formula	space group	system	method	result
TiPdAuIn	F-43m	double counting: fixed, bands: r2scan, kelvin: 600	r²SCAN+DMFT at 600 K with a fixed double counting	magnetic-ion PDOS normalized to the total DOS at the poorer DMFT gap edge (0 when the gap is absent or determined by a wide band) 0.00 %
Y16O23	P1	no spin	DFT-r2SCAN	formation energy from the elements -3.79 eV atom⁻¹